{"compound": "InGaZnO4 (amorphous, low density, 4.75 g/cm³)", "system": "O atom (neighbours Ga at 1.86 Å (which has 4 O), Zn at 2.04 Å (4 O), Zn at 2.12 Å (4 O), In at 2.34 Å (6 O)), defect-free, quenched sample 8", "method": "LAK ΔSCF on r²SCAN geometries", "remark": "not checked against measurements; a learned potential made the glass", "O 1s core-level binding energy shift relative to the O average in the defect-free film [eV]": -0.23}
{"compound": "the aqueous half-reaction [CrO2(OH)2] + 2 H2O + 3 H⁺ + 3 e⁻ ⇌ [Cr(OH)3(H2O)3]", "method": "ωB97M-V/SMD//B3LYP-D4 with 12 explicit outer waters", "remark": "the method's mean absolute error on like measurements is 0.19 V; a species often fell apart among outer waters", "E° vs SHE [V]": 1.59}
{"compound": "4H-SiC", "system": "F_C–C_Si, 4H polytype, charge 0, Cs symmetry", "method": "RPBE at r²SCAN's lattice", "mean C–C distance (defect C to 3 neighbours) [angstrom]": 1.565, "d(F–Si) at the defect [angstrom]": 1.646}
{"compound": "low-cristobalite SiO2(101) surface with 4.9 F per 100 Å²", "system": "etch step (*O)3SiF + H2O(g) → (*O)2SiF(OH) + *OH (H2O breaking the Si-O back bond), 1.63 nm² cell", "method": "HSE06-D3(BJ)//r²SCAN+rVV10 with a ωB97M-V cluster correction", "remark": "not checked against measurements", "E_ads of the reactant (negative if bound) [eV]": -0.28, "energy change on forming the product from the separated reactants [eV]": 0.39}